First-principles data

## TmLu2Fe9 (11-26) (R-3m)
DFT (r2SCAN) results
surface energy per unit area: 1.9 J/m2

## WMo2O6 (P42/mnm), temperature: 300, mass of: Mo, mass: 183.8
Boltzmann equation in r2SCAN+U, with Mo's mass set to 183.8 results
remark: without scattering by spins
κ_lat,b(300 K) from r²SCAN+U BTE calculations with the mass of one atomic species changed: 28.10 W/m-K
r²SCAN+U Boltzmann transport lattice thermal conductivity κ_lat along c at 300 K with one element assigned a different mass: 25.16 W/m-K

## YAl3N4 (Cm)
DFT (r2SCAN) results
r2SCAN-BTE phonon thermal conductivity at 300 K, maximised over all directions: 43.20 W/m-K

## YTaGe (P4/nmm)
r2SCAN+rVV10 results
bulk elastic modulus: 115 GPa

## MgZnGe2As4 (I-4)
an optimally tuned hybrid (PBE-based, with a spin-orbit correction) results
theoretical optimally tuned hybrid-functional separation between the lowest direct gap and the fundamental gap: 0.00 eV

## Ti5CuGa3 (P63/mcm)
DFT (PBEsol) results
bulk elastic modulus: 131 GPa

## ScTi2O5 (Cmcm)
DFT (r2SCAN) results
largest site-resolved magnetic moment: 0.31 μ_B
saturation magnetization: 0.00 T
energy of the lowest non-ferromagnetic order relative to the ferromagnetic state: -4.5 meV per magnetic atom

## BaTe3O8 (P42/m)
r2SCAN+rVV10 results
formation energy from the elements: -1.6 eV/atom

## CuGaGeS4 (I-4)
hybrid DFT (HSE06) results
net magnetic moment μ: 0.0 μ_B/atom

## Sc3GaC (Pm-3m)
r2SCAN, quasi-harmonic to first order results
average linear CTE at 300 K (r2SCAN): 7.8 10⁻⁶/K
mean α_L (r²SCAN, 300–1000 K): 8.71 10⁻⁶/K
Grüneisen γ (300 K, r²SCAN): 1.23
isochoric temperature derivative of pressure at 300 K from r2SCAN: 2.46 MPa/K

## Ga3AlP4 (I-42m)
hybrid DFT (HSE06) results
lattice thermal conductivity along the a axis at 300 K from the Boltzmann transport equation with HSE06: 57.99 W/m-K
HSE06 phonon thermal conductivity in the b direction at 300 K from Boltzmann transport theory: 57.99 W/m-K
BTE-predicted c-direction phonon thermal conductivity κ_ph at 300 K in HSE06: 58.77 W/m-K
MFP below which phonons contribute 50% of κ_lat at 300 K (HSE06, BTE): 826.9 nm
isotopically pure mean κ_L at 300 K (HSE06, BTE): 59.93 W/m-K
4ph share of heat-carrying phonon scattering at T = 300 K in HSE06: 7.5 %

## La3Zn4Ge4 (Immm)
phonons alone in r2SCAN, at 300 K results
electron λ_mfp (300 K, r2SCAN, any SOC correction applied): 4.2 nm
intrinsic (phonon-limited) resistivity ρ_e-ph at T = 300 K (r²SCAN plus SOC correction, if any): 74.90 μΩ cm

## C2N2 (Pbca)
HSE06 with spin-orbit coupling where it matters results
electron effective mass: 2.12 m_e

## Al2TeS2 (101) (I41md)
DFT (r2SCAN) results
remark: may be polar
surface energy per unit area: 0.7 J/m2

## MgCdBe2Se4 (110) (I-42m)
r2SCAN+rVV10 results
surface energy per unit area: 0.6 J/m2

## rock-salt lead(II) telluride (Fm-3m)
G0W0@r2SCAN results
electron Fermi-surface complexity factor from one-shot GW: 5.7
G₀W₀ conduction-band effective mass in the light-mass direction: 0.05 m_e
G0W0 electron effective mass along the heaviest direction: 0.05 m_e
assured Fermi surface complexity factor for electrons from G0W0: 5.7
assured conduction-band density of states effective mass in the G0W0 approximation: 0.17 m_e

## Mg2Cd2Te3Se (P-4m2)
r2SCAN+rVV10 with the gap of HSE06, with independent particles results
k_film(633 nm): 0.00
refractive index n of the film at 633 nm: 2.66

## KIn4 (I4/mmm)
r2SCAN+rVV10 results
volumetric mass density: 5.66 g/cc
decomposition energy (negative if stable): -42 meV atom⁻¹
cohesive energy per atom: 2.54 eV/atom
total DOS at the Fermi energy: 0.23 per eV per atom

## SrHfTeO6 (P312)
DFT (r2SCAN) results
clamped-ion dielectric permittivity ε(∞): 3.34
lowest zone-center optical phonon frequency: 92 cm^-1
highest zone-centre phonon wavenumber with the longitudinal-optical (LO) correction: 713 cm^-1
average frequency of the IR-active modes: 176 cm^-1
smallest principal static dielectric constant: 8.35

## Zr3AlC2 MAX phase
DFT (r2SCAN) results
modulus of elasticity in shear: 113 GPa
Young's modulus: 271 GPa

## Hf2PdSb3 (P-4m2)
DFT (PBEsol) results
cell volume per atom: 21 Å^3/atom

## Zr3SnO8 (P2), (101) surface
DFT (PBEsol) results
surface energy per unit area: 1.9 J/m2

## InAl2P3 (Cc)
hybrid DFT (HSE06) results
net magnetic moment μ: 0.0 μ_B/atom

## Ca3Ga2O6 (I4/mmm)
r2SCAN+rVV10 results
net magnetic moment μ: 0.0 μ_B/atom